Calculated properties

## gas-phase ligand exchange between In(CH3)3 and SiF4 to form In(CH3)2F and SiF3CH3
transition-state theory with Eckart tunneling on PBE0-D3(BJ)//ωB97X-D3(BJ) results
remark: not checked against measurements
log10 of the high-pressure-limit rate constant (cm³ molecule⁻¹ s⁻¹) at 100 °C: -23.6
log10 of the high-pressure-limit rate constant (cm³ molecule⁻¹ s⁻¹) at 200 °C: -21.8
log10 of the high-pressure-limit rate constant (cm³ molecule⁻¹ s⁻¹) at 300 °C: -20.5
log10 of the high-pressure-limit rate constant (cm³ molecule⁻¹ s⁻¹) at 400 °C: -19.6

## the gas-phase ligand exchange Al(N(CH3)2)3 + Si2H6 → AlH(N(CH3)2)2 + CH3N(CH3)SiH2SiH3
transition-state theory with Eckart tunneling on PW6B95-D3(BJ)//ωB97X-D3(BJ) results
remark: not checked against measurements
log10 of the high-pressure-limit rate constant (cm³ molecule⁻¹ s⁻¹) at 100 °C: -16.8
log10 of the high-pressure-limit rate constant (cm³ molecule⁻¹ s⁻¹) at 200 °C: -16.5
log10 of the high-pressure-limit rate constant (cm³ molecule⁻¹ s⁻¹) at 300 °C: -16.2
log10 of the high-pressure-limit rate constant (cm³ molecule⁻¹ s⁻¹) at 400 °C: -16.0

## gas-phase ligand exchange between HfF4 and SiCl(CH3)3 to form HfClF3 and SiF(CH3)3
transition-state theory with Eckart tunneling on PBE0-D3(BJ)//ωB97X-D3(BJ) results
remark: not checked against measurements
log10 of the high-pressure-limit rate constant (cm³ molecule⁻¹ s⁻¹) at 100 °C: -19.7
log10 of the high-pressure-limit rate constant (cm³ molecule⁻¹ s⁻¹) at 200 °C: -18.6
log10 of the high-pressure-limit rate constant (cm³ molecule⁻¹ s⁻¹) at 300 °C: -17.8
log10 of the high-pressure-limit rate constant (cm³ molecule⁻¹ s⁻¹) at 400 °C: -17.3

## gas-phase ligand exchange MoHCp(CO)3 + Zn(C2H5)2 → Mo(C2H5)Cp(CO)3 + ZnH(C2H5)
transition-state theory with Eckart tunneling on PBE0-D3(BJ)//ωB97X-D3(BJ) results
remark: not checked against measurements; a lower saddle may exist
log10 of the high-pressure-limit rate constant (cm³ molecule⁻¹ s⁻¹) at 100 °C: -42.0
log10 of the high-pressure-limit rate constant (cm³ molecule⁻¹ s⁻¹) at 200 °C: -36.5
log10 of the high-pressure-limit rate constant (cm³ molecule⁻¹ s⁻¹) at 300 °C: -32.9
log10 of the high-pressure-limit rate constant (cm³ molecule⁻¹ s⁻¹) at 400 °C: -30.3

## gas-phase abstraction Mo((CH3)3CN)2(N(CH3)2)2 + CH3 → Mo(CH3C(CH2)(CH3)N)((CH3)3CN)(N(CH3)2)2 + CH4
transition-state theory with Eckart tunneling on PBE0-D3(BJ)//ωB97X-D3(BJ) results
remark: not checked against measurements
log10 of the high-pressure-limit rate constant (cm³ molecule⁻¹ s⁻¹) at 100 °C: -17.8
log10 of the high-pressure-limit rate constant (cm³ molecule⁻¹ s⁻¹) at 200 °C: -17.0
log10 of the high-pressure-limit rate constant (cm³ molecule⁻¹ s⁻¹) at 300 °C: -16.4
log10 of the high-pressure-limit rate constant (cm³ molecule⁻¹ s⁻¹) at 400 °C: -15.9

## gas-phase reaction Sn(CH3)3(NH2) + NH3 → Sn(CH3)2(NH2)2 + CH4
transition-state theory with Eckart tunneling on ωB97M-V//ωB97X-D3(BJ) results
remark: this method missed its lab check on rates
log10 of the high-pressure-limit rate constant (cm³ molecule⁻¹ s⁻¹) at 100 °C: -36.3
log10 of the high-pressure-limit rate constant (cm³ molecule⁻¹ s⁻¹) at 200 °C: -31.5
log10 of the high-pressure-limit rate constant (cm³ molecule⁻¹ s⁻¹) at 300 °C: -28.3
log10 of the high-pressure-limit rate constant (cm³ molecule⁻¹ s⁻¹) at 400 °C: -26.0

## gas-phase ligand exchange Sc(Me-amd)Cp2 + SiH2Cl2 → ScCp2Cl + SiH2ClN(C(CH3)(NCH3))(CH3), Me-amd: N,N'-dimethylacetamidinate
transition-state theory with Eckart tunneling on r2SCAN-D4//ωB97X-D3(BJ) results
remark: not checked against measurements
log10 of the high-pressure-limit rate constant (cm³ molecule⁻¹ s⁻¹) at 100 °C: -20.7
log10 of the high-pressure-limit rate constant (cm³ molecule⁻¹ s⁻¹) at 200 °C: -20.0
log10 of the high-pressure-limit rate constant (cm³ molecule⁻¹ s⁻¹) at 300 °C: -19.5
log10 of the high-pressure-limit rate constant (cm³ molecule⁻¹ s⁻¹) at 400 °C: -19.2

## the gas-phase ligand exchange MoO2F2 + SiCl4 → MoO2ClF + SiCl3F
transition-state theory with Eckart tunneling on CCSD(T)//ωB97X-D3(BJ) results
remark: not checked against measurements; its basis overbinds saddles with such heavy atoms, so the barrier is probably too low
log10 of the high-pressure-limit rate constant (cm³ molecule⁻¹ s⁻¹) at 100 °C: -22.9
log10 of the high-pressure-limit rate constant (cm³ molecule⁻¹ s⁻¹) at 200 °C: -21.2
log10 of the high-pressure-limit rate constant (cm³ molecule⁻¹ s⁻¹) at 300 °C: -20.0
log10 of the high-pressure-limit rate constant (cm³ molecule⁻¹ s⁻¹) at 400 °C: -19.2

## the gas-phase silylation WO2Cl2 + SiH2Cl2 → WO2(SiHCl2)Cl + HCl
transition-state theory with Eckart tunneling on ωB97M-V//ωB97X-D3(BJ) results
remark: not checked against measurements
log10 of the high-pressure-limit rate constant (cm³ molecule⁻¹ s⁻¹) at 100 °C: -39.7
log10 of the high-pressure-limit rate constant (cm³ molecule⁻¹ s⁻¹) at 200 °C: -34.4
log10 of the high-pressure-limit rate constant (cm³ molecule⁻¹ s⁻¹) at 300 °C: -31.0
log10 of the high-pressure-limit rate constant (cm³ molecule⁻¹ s⁻¹) at 400 °C: -28.5

## the gas-phase insertion VOCl3 + SiF2 → VO(SiClF2)Cl2
transition-state theory with Eckart tunneling on ωB97M-V//ωB97X-D3(BJ) results
remark: this method missed its lab check on rates; may be far slower at low pressure
log10 of the high-pressure-limit rate constant (cm³ molecule⁻¹ s⁻¹) at 100 °C: -16.0
log10 of the high-pressure-limit rate constant (cm³ molecule⁻¹ s⁻¹) at 200 °C: -15.6
log10 of the high-pressure-limit rate constant (cm³ molecule⁻¹ s⁻¹) at 300 °C: -15.3
log10 of the high-pressure-limit rate constant (cm³ molecule⁻¹ s⁻¹) at 400 °C: -15.1

## the gas-phase reaction HfCp2Cl2 + Si(OSiH3)3 → HfCp2Cl + SiCl(OSiH3)3, second reactant: a molecular model of an E′ centre, which is a threefold Si with an unpaired electron; surface modeled: silica
transition-state theory with Eckart tunneling on ωB97M-V//ωB97X-D3(BJ) results
remark: not checked against measurements; strong spin-orbit coupling is left out
log10 of the high-pressure-limit rate constant (cm³ molecule⁻¹ s⁻¹) at 100 °C: -18.9
log10 of the high-pressure-limit rate constant (cm³ molecule⁻¹ s⁻¹) at 200 °C: -18.5
log10 of the high-pressure-limit rate constant (cm³ molecule⁻¹ s⁻¹) at 300 °C: -18.2
log10 of the high-pressure-limit rate constant (cm³ molecule⁻¹ s⁻¹) at 400 °C: -18.0

## gas-phase reaction Ta(CH3O)2Br3 + CH3OH → Ta(CH3O)3Br2 + HBr
transition-state theory with Eckart tunneling on r2SCAN-D4//ωB97X-D3(BJ) results
remark: the same calculation in ωB97M-V missed its lab check on rates
log10 of the high-pressure-limit rate constant (cm³ molecule⁻¹ s⁻¹) at 100 °C: -13.2
log10 of the high-pressure-limit rate constant (cm³ molecule⁻¹ s⁻¹) at 200 °C: -13.5
log10 of the high-pressure-limit rate constant (cm³ molecule⁻¹ s⁻¹) at 300 °C: -13.7
log10 of the high-pressure-limit rate constant (cm³ molecule⁻¹ s⁻¹) at 400 °C: -13.8

## the gas-phase protolysis Al(C2H5)I2 + HI → AlI3 + C2H6
transition-state theory with Eckart tunneling on PW6B95-D3(BJ)//ωB97X-D3(BJ) results
remark: the same calculation in ωB97M-V missed its lab check on rates
log10 of the high-pressure-limit rate constant (cm³ molecule⁻¹ s⁻¹) at 100 °C: -15.7
log10 of the high-pressure-limit rate constant (cm³ molecule⁻¹ s⁻¹) at 200 °C: -15.3
log10 of the high-pressure-limit rate constant (cm³ molecule⁻¹ s⁻¹) at 300 °C: -15.0
log10 of the high-pressure-limit rate constant (cm³ molecule⁻¹ s⁻¹) at 400 °C: -14.8

## gas-phase oxidative addition of H2S to PtCl2(CO)2 to form PtH(SH)Cl2(CO)2
transition-state theory with Eckart tunneling on ωB97M-V//ωB97X-D3(BJ) results
remark: this method missed its lab check on rates; may be far slower at low pressure
log10 of the high-pressure-limit rate constant (cm³ molecule⁻¹ s⁻¹) at 100 °C: -35.9
log10 of the high-pressure-limit rate constant (cm³ molecule⁻¹ s⁻¹) at 200 °C: -31.1
log10 of the high-pressure-limit rate constant (cm³ molecule⁻¹ s⁻¹) at 300 °C: -28.0
log10 of the high-pressure-limit rate constant (cm³ molecule⁻¹ s⁻¹) at 400 °C: -25.8

## gas-phase ligand exchange between HfHI3 and SiH4 to form HfH2I2 and SiH3I
transition-state theory with Eckart tunneling on CCSD(T)//ωB97X-D3(BJ) results
remark: not checked against measurements; its basis overbinds saddles with such heavy atoms, so the barrier is probably too low
log10 of the high-pressure-limit rate constant (cm³ molecule⁻¹ s⁻¹) at 100 °C: -26.9
log10 of the high-pressure-limit rate constant (cm³ molecule⁻¹ s⁻¹) at 200 °C: -23.9
log10 of the high-pressure-limit rate constant (cm³ molecule⁻¹ s⁻¹) at 300 °C: -22.1
log10 of the high-pressure-limit rate constant (cm³ molecule⁻¹ s⁻¹) at 400 °C: -20.8

## gas-phase abstraction Cu(Me-amd) + O → Cu(CH3NC(CH3)NCH2) + OH, Me-amd: N,N'-dimethylacetamidinate
transition-state theory with Eckart tunneling on r2SCAN-D4//ωB97X-D3(BJ) results
remark: not checked against measurements; in ωB97M-V at 300 °C it's limited by collisions, so only an upper bound; overstated, as the saddle lies below the reactants; the pair may be trapped as a complex
log10 of the high-pressure-limit rate constant (cm³ molecule⁻¹ s⁻¹) at 100 °C: -9.2
log10 of the high-pressure-limit rate constant (cm³ molecule⁻¹ s⁻¹) at 200 °C: -9.2
log10 of the high-pressure-limit rate constant (cm³ molecule⁻¹ s⁻¹) at 300 °C: -9.1
log10 of the high-pressure-limit rate constant (cm³ molecule⁻¹ s⁻¹) at 400 °C: -9.1

## O-atom transfer RuCl4(g) + N2O(g) → RuOCl4(g) + N2(g)
transition-state theory with Eckart tunneling on PBE0-D3(BJ)//ωB97X-D3(BJ) results
remark: the same calculation in ωB97M-V missed its lab check on rates; a ground state's spin is unsure; spin-contaminated; a far lower saddle may exist
log10 of the high-pressure-limit rate constant (cm³ molecule⁻¹ s⁻¹) at 100 °C: -35.5
log10 of the high-pressure-limit rate constant (cm³ molecule⁻¹ s⁻¹) at 200 °C: -30.6
log10 of the high-pressure-limit rate constant (cm³ molecule⁻¹ s⁻¹) at 300 °C: -27.4
log10 of the high-pressure-limit rate constant (cm³ molecule⁻¹ s⁻¹) at 400 °C: -25.2

## the gas-phase protolysis ScCp2Cl + HCOOH → Sc(HCOO)CpCl + CpH
transition-state theory with Eckart tunneling on ωB97M-V//ωB97X-D3(BJ) results
remark: this method missed its lab check on rates; overstated, as the saddle lies below the reactants
log10 of the high-pressure-limit rate constant (cm³ molecule⁻¹ s⁻¹) at 100 °C: -14.4
log10 of the high-pressure-limit rate constant (cm³ molecule⁻¹ s⁻¹) at 200 °C: -14.7
log10 of the high-pressure-limit rate constant (cm³ molecule⁻¹ s⁻¹) at 300 °C: -14.7
log10 of the high-pressure-limit rate constant (cm³ molecule⁻¹ s⁻¹) at 400 °C: -14.8

## the gas-phase ligand exchange Ga(CH3)3 + SiF4 → Ga(CH3)2F + SiF3CH3
transition-state theory with Eckart tunneling on r2SCAN-D4//ωB97X-D3(BJ) results
remark: not checked against measurements
log10 of the high-pressure-limit rate constant (cm³ molecule⁻¹ s⁻¹) at 100 °C: -24.0
log10 of the high-pressure-limit rate constant (cm³ molecule⁻¹ s⁻¹) at 200 °C: -22.0
log10 of the high-pressure-limit rate constant (cm³ molecule⁻¹ s⁻¹) at 300 °C: -20.7
log10 of the high-pressure-limit rate constant (cm³ molecule⁻¹ s⁻¹) at 400 °C: -19.7

## gas-phase reaction MoF5 + HCOOH → Mo(HCOO)F4 + HF
transition-state theory with Eckart tunneling on r2SCAN-D4//ωB97X-D3(BJ) results
remark: the same calculation in ωB97M-V missed its lab check on rates; a lower saddle may exist; overstated, as the saddle lies below the reactants
log10 of the high-pressure-limit rate constant (cm³ molecule⁻¹ s⁻¹) at 100 °C: -13.6
log10 of the high-pressure-limit rate constant (cm³ molecule⁻¹ s⁻¹) at 200 °C: -13.8
log10 of the high-pressure-limit rate constant (cm³ molecule⁻¹ s⁻¹) at 300 °C: -13.9
log10 of the high-pressure-limit rate constant (cm³ molecule⁻¹ s⁻¹) at 400 °C: -13.9

## the gas-phase protolysis GeCl4 + CH3C(O)OH → GeCl3OC(CH3)(O) + HCl
transition-state theory with Eckart tunneling on PBE0-D3(BJ)//ωB97X-D3(BJ) results
remark: the same calculation in ωB97M-V missed its lab check on rates
log10 of the high-pressure-limit rate constant (cm³ molecule⁻¹ s⁻¹) at 100 °C: -22.5
log10 of the high-pressure-limit rate constant (cm³ molecule⁻¹ s⁻¹) at 200 °C: -20.8
log10 of the high-pressure-limit rate constant (cm³ molecule⁻¹ s⁻¹) at 300 °C: -19.7
log10 of the high-pressure-limit rate constant (cm³ molecule⁻¹ s⁻¹) at 400 °C: -18.9

## gas-phase ligand exchange Ti(N(CH3)2)3Cp + Al(CH3)3 → Ti(N(CH3)2)2(CH3)Cp + Al(N(CH3)2)(CH3)2
transition-state theory with Eckart tunneling on PBE0-D3(BJ)//ωB97X-D3(BJ) results
remark: not checked against measurements; overstated, as the saddle lies below the reactants
log10 of the high-pressure-limit rate constant (cm³ molecule⁻¹ s⁻¹) at 100 °C: -18.7
log10 of the high-pressure-limit rate constant (cm³ molecule⁻¹ s⁻¹) at 200 °C: -18.5
log10 of the high-pressure-limit rate constant (cm³ molecule⁻¹ s⁻¹) at 300 °C: -18.3
log10 of the high-pressure-limit rate constant (cm³ molecule⁻¹ s⁻¹) at 400 °C: -18.1

## the gas-phase abstraction Sc(MeCp)3 + OH → Sc(cyclo[C(CH2)CHCHCHCH])(MeCp)2 + H2O
transition-state theory with Eckart tunneling on ωB97M-V//ωB97X-D3(BJ) results
remark: not checked against measurements; in ωB97M-V at 300 °C it's limited by collisions, so only an upper bound; overstated, as the saddle lies below the reactants
log10 of the high-pressure-limit rate constant (cm³ molecule⁻¹ s⁻¹) at 100 °C: -9.3
log10 of the high-pressure-limit rate constant (cm³ molecule⁻¹ s⁻¹) at 200 °C: -9.2
log10 of the high-pressure-limit rate constant (cm³ molecule⁻¹ s⁻¹) at 300 °C: -9.2
log10 of the high-pressure-limit rate constant (cm³ molecule⁻¹ s⁻¹) at 400 °C: -9.1

## gas-phase ligand exchange between GeH4 and Al(CH3)2Cl to form GeH3Cl and AlH(CH3)2
transition-state theory with Eckart tunneling on PBE0-D3(BJ)//ωB97X-D3(BJ) results
remark: not checked against measurements
log10 of the high-pressure-limit rate constant (cm³ molecule⁻¹ s⁻¹) at 100 °C: -26.5
log10 of the high-pressure-limit rate constant (cm³ molecule⁻¹ s⁻¹) at 200 °C: -23.7
log10 of the high-pressure-limit rate constant (cm³ molecule⁻¹ s⁻¹) at 300 °C: -21.8
log10 of the high-pressure-limit rate constant (cm³ molecule⁻¹ s⁻¹) at 400 °C: -20.5

## the gas-phase oxidative addition NbCp(CO)3 + CH3OH → NbH(CH3O)Cp(CO)3
transition-state theory with Eckart tunneling on PW6B95-D3(BJ)//ωB97X-D3(BJ) results
remark: the same calculation in ωB97M-V missed its lab check on rates; may be far slower at low pressure
log10 of the high-pressure-limit rate constant (cm³ molecule⁻¹ s⁻¹) at 100 °C: -20.1
log10 of the high-pressure-limit rate constant (cm³ molecule⁻¹ s⁻¹) at 200 °C: -19.0
log10 of the high-pressure-limit rate constant (cm³ molecule⁻¹ s⁻¹) at 300 °C: -18.3
log10 of the high-pressure-limit rate constant (cm³ molecule⁻¹ s⁻¹) at 400 °C: -17.7

## gas-phase abstraction Cu(P(CH3)3)(acac) + CH3 → Cu(CH3C(O)CHC(CH2)O)(P(CH3)3) + CH4, acac: acetylacetonate
transition-state theory with Eckart tunneling on ωB97M-V//ωB97X-D3(BJ) results
remark: not checked against measurements
log10 of the high-pressure-limit rate constant (cm³ molecule⁻¹ s⁻¹) at 100 °C: -18.3
log10 of the high-pressure-limit rate constant (cm³ molecule⁻¹ s⁻¹) at 200 °C: -17.4
log10 of the high-pressure-limit rate constant (cm³ molecule⁻¹ s⁻¹) at 300 °C: -16.6
log10 of the high-pressure-limit rate constant (cm³ molecule⁻¹ s⁻¹) at 400 °C: -16.1

## gas-phase reaction SiH2I2 + HBr → SiH2BrI + HI
transition-state theory with Eckart tunneling on ωB97M-V//ωB97X-D3(BJ) results
remark: this method missed its lab check on rates
log10 of the high-pressure-limit rate constant (cm³ molecule⁻¹ s⁻¹) at 100 °C: -33.8
log10 of the high-pressure-limit rate constant (cm³ molecule⁻¹ s⁻¹) at 200 °C: -29.3
log10 of the high-pressure-limit rate constant (cm³ molecule⁻¹ s⁻¹) at 300 °C: -26.4
log10 of the high-pressure-limit rate constant (cm³ molecule⁻¹ s⁻¹) at 400 °C: -24.4

## gas-phase ligand exchange between MoO2F2 and SiH(CH3)3 to form MoH(O)2F and SiF(CH3)3
transition-state theory with Eckart tunneling on PBE0-D3(BJ)//ωB97X-D3(BJ) results
remark: not checked against measurements
log10 of the high-pressure-limit rate constant (cm³ molecule⁻¹ s⁻¹) at 100 °C: -20.8
log10 of the high-pressure-limit rate constant (cm³ molecule⁻¹ s⁻¹) at 200 °C: -19.6
log10 of the high-pressure-limit rate constant (cm³ molecule⁻¹ s⁻¹) at 300 °C: -18.7
log10 of the high-pressure-limit rate constant (cm³ molecule⁻¹ s⁻¹) at 400 °C: -18.1

## gas-phase ligand exchange Mo((CH3)3CN)2(N(CH3)2)2 + SiH(CH3)3 → MoH((CH3)3CN)2(N(CH3)2) + Si(CH3)3(N(CH3)2)
transition-state theory with Eckart tunneling on r2SCAN-D4//ωB97X-D3(BJ) results
remark: not checked against measurements
log10 of the high-pressure-limit rate constant (cm³ molecule⁻¹ s⁻¹) at 100 °C: -27.2
log10 of the high-pressure-limit rate constant (cm³ molecule⁻¹ s⁻¹) at 200 °C: -25.1
log10 of the high-pressure-limit rate constant (cm³ molecule⁻¹ s⁻¹) at 300 °C: -23.7
log10 of the high-pressure-limit rate constant (cm³ molecule⁻¹ s⁻¹) at 400 °C: -22.7

## gas-phase reaction W(OH)Br4 + H2O → W(OH)2Br3 + HBr
transition-state theory with Eckart tunneling on PBE0-D3(BJ)//ωB97X-D3(BJ) results
remark: the same calculation in ωB97M-V missed its lab check on rates; strong spin-orbit coupling is left out
log10 of the high-pressure-limit rate constant (cm³ molecule⁻¹ s⁻¹) at 100 °C: -14.8
log10 of the high-pressure-limit rate constant (cm³ molecule⁻¹ s⁻¹) at 200 °C: -14.6
log10 of the high-pressure-limit rate constant (cm³ molecule⁻¹ s⁻¹) at 300 °C: -14.4
log10 of the high-pressure-limit rate constant (cm³ molecule⁻¹ s⁻¹) at 400 °C: -14.3

## gas-phase ligand exchange between WO(CH3)F3 and Al(CH3)3 to form WO(CH3)2F2 and Al(CH3)2F
transition-state theory with Eckart tunneling on PBE0-D3(BJ)//ωB97X-D3(BJ) (ωB97X-V for some structures) results
remark: not checked against measurements; overstated, as the saddle lies below the reactants
log10 of the high-pressure-limit rate constant (cm³ molecule⁻¹ s⁻¹) at 100 °C: -9.8
log10 of the high-pressure-limit rate constant (cm³ molecule⁻¹ s⁻¹) at 200 °C: -10.8
log10 of the high-pressure-limit rate constant (cm³ molecule⁻¹ s⁻¹) at 300 °C: -11.6
log10 of the high-pressure-limit rate constant (cm³ molecule⁻¹ s⁻¹) at 400 °C: -12.1

## gas-phase oxidative addition of CH3OH to IrCl3 to form IrH(CH3O)Cl3
transition-state theory with Eckart tunneling on ωB97M-V//ωB97X-D3(BJ) results
remark: this method missed its lab check on rates; may be far slower at low pressure; the pair may be trapped as a complex; strong spin-orbit coupling is left out
log10 of the high-pressure-limit rate constant (cm³ molecule⁻¹ s⁻¹) at 100 °C: -22.6
log10 of the high-pressure-limit rate constant (cm³ molecule⁻¹ s⁻¹) at 200 °C: -21.0
log10 of the high-pressure-limit rate constant (cm³ molecule⁻¹ s⁻¹) at 300 °C: -19.8
log10 of the high-pressure-limit rate constant (cm³ molecule⁻¹ s⁻¹) at 400 °C: -18.9